Calculated properties

* MgMoIr2 intermetallic (space group P4/mmm, tetragonal), Pt dopant on an Ir site, 1 out of 16: HSE06 density of states within about 0.4 eV of the Fermi level 0.395 states/eV per atom
* δ3-MoN, Li dopant on a Mo site (site 1 of 2), 1 out of 16: LDA density of states within about 0.4 eV of the Fermi level 0.421 states/eV per atom
* Rb2Mo3As3 (space group P-6m2), Cs substituting for Rb (site 1 of 2), 1 in 8: BEEF-vdW density of states within about 0.4 eV of the Fermi level 0.575 states/eV per atom
* Ir2Pd3 intermetallic (space group R-3m, rhombohedral), Au dopant on a Pd site (next to 3 Ir and 9 Pd), 1 out of 21: SG4 density of states within about 0.4 eV of the Fermi level 1.263 states/eV per atom
* Pd3AgCu2 intermetallic (space group P4/mmm, tetragonal), neutral Ag monovacancy, 24 atoms per supercell: r²SCAN (remark: doubtful) density of states within about 0.4 eV of the Fermi level 1.113 states/eV per atom
* Cr5Ge3C (space group P63/mcm, hexagonal): SCAN+rVV10 density of states within about 0.4 eV of the Fermi level 0.655 states/eV per atom, spin polarisation near the Fermi level 10.14 %, largest spin moment on one atom 2.054 μB
* Nb4Ru5Co (space group C2/m): r²SCAN density of states within about 0.4 eV of the Fermi level 0.614 states/eV per atom
* Cu3Au-type CrPt3, Ta dopant on a Cr site, 1 out of 8: PBEsol density of states within about 0.4 eV of the Fermi level 1.000 states/eV per atom, spin polarisation near the Fermi level 60.24 %, largest spin moment on one atom 2.893 μB
* titanium tin platinum selenide TiSnPt2Se8 (space group P3m1, trigonal): GFN1-xTB (tight binding) (remark: doubtful: it relaxed to a cell whose proportions differ from the given one's by over 8%) density of states within about 0.4 eV of the Fermi level 0.828 states/eV per atom
* barium copper tungsten oxide Ba2CuWO6 (space group I4/mmm, tetragonal), neutral O monovacancy (5-fold site), 30 atoms per supercell: PBEsol density of states within about 0.4 eV of the Fermi level 0.195 states/eV per atom, net spin moment of the cell 0.010 μB, largest spin moment on one atom 0.350 μB
* HfNiCuIn intermetallic (space group P-3m1, trigonal): r²SCAN density of states within about 0.4 eV of the Fermi level 0.478 states/eV per atom
* barium iridium rhodium boride BaIrRhB2 (space group I-4m2, tetragonal), neutral native Ba interstitial, 25 atoms per supercell: LDA density of states within about 0.4 eV of the Fermi level 0.373 states/eV per atom
* magnesium gallium nitride Mg4Ga2N (space group I41/amd, tetragonal), neutral Mg monovacancy (9-fold site), 28 atoms per supercell: LDA density of states within about 0.4 eV of the Fermi level 0.254 states/eV per atom
* La2PtCu3Al4 (space group P-4m2), Cd substituting for Al (site 2 of 3), 1 in 16: r²SCAN density of states within about 0.4 eV of the Fermi level 0.618 states/eV per atom
* Cu2Te (space group C2/m), neutral Te interstitial, 24-atom cell: r²SCAN+D3(BJ) density of states within about 0.4 eV of the Fermi level 0.277 states/eV per atom
* tantalum aluminum boride TaAlB (space group C2/c, monoclinic), C dopant on a B site, 1 out of 10: PBEsol density of states within about 0.4 eV of the Fermi level 0.339 states/eV per atom